WC run on ZrPtSi2 (#26) finished: density of states within about 0.2 eV of the Fermi level = 0.496 states/eV per atom
PBE run on Cu2PbPAs (#99), P = 8 GPa finished: density of states within about 0.2 eV of the Fermi level = 0.329 states/eV per atom
PBE+D3(BJ) run on NbWSe3Te (#156), under biaxial strain of +0.75% in the (0001) plane finished: density of states within about 0.2 eV of the Fermi level = 0.632 states/eV per atom, energy relative to the unstrained cell = 1.052 meV/atom, mean in-plane stress, positive in tension = 1.354 GPa
LDA run on Ta3Mo (P4/mmm), -1.5% biaxial strain in the (001) plane finished: density of states within about 0.2 eV of the Fermi level = 1.065 states/eV per atom, energy relative to the unstrained cell = 8.283 meV/atom, mean in-plane stress, positive in tension = -5.398 GPa
SCAN run on Sr2TiVO6 (#123) finished: density of states within about 0.2 eV of the Fermi level = 0.183 states/eV per atom, spin polarisation near the Fermi level = 99.55 %, largest spin moment on one atom = 0.975 μB
r2SCAN run on HfTi3NbN5 (R3m), -1% biaxial strain in the (0001) plane finished: density of states within about 0.2 eV of the Fermi level = 0.382 states/eV per atom
vdW-DF-cx run on ordered W0.5Mo0.5O3 (#123), P = 4 GPa finished: density of states within about 0.2 eV of the Fermi level = 0.104 states/eV per atom
r2SCAN run on HfSnSe4 (#65) finished: density of states within about 0.2 eV of the Fermi level = 0.138 states/eV per atom
LDA run on HfZrBi2Br2, two-dimensional crystal, biaxial strain ε_∥ = +0.5% finished: density of states within about 0.2 eV of the Fermi level = 0.511 states/eV per atom
PBE run on WC-type niobium nitride (#187) finished: density of states within about 0.2 eV of the Fermi level = 0.116 states/eV per atom
PBEsol run on Ca2GaPb (Amm2), on the lattice of Ca2GaSn (remark: doubtful) finished: density of states within about 0.2 eV of the Fermi level = 0.335 states/eV per atom
PBEsol run on GaBNAs (#25) finished: density of states within about 0.2 eV of the Fermi level = 0.360 states/eV per atom, mean Fermi velocity = 5.759 10⁵ m/s
PBEsol run on TaZrN (P4/nmm) finished: density of states within about 0.2 eV of the Fermi level = 0.687 states/eV per atom
LDA run on NiAl2 (#139), under biaxial strain of +0.5% in the (001) plane finished: density of states within about 0.2 eV of the Fermi level = 0.258 states/eV per atom, mean Fermi velocity = 8.178 10⁵ m/s
PBE+SOC run on Rh (rhodium) (#194) finished: density of states within about 0.2 eV of the Fermi level = 1.448 states/eV per atom
LDA run on Sc6RhTe2 (P-62m) finished: density of states within about 0.2 eV of the Fermi level = 1.137 states/eV per atom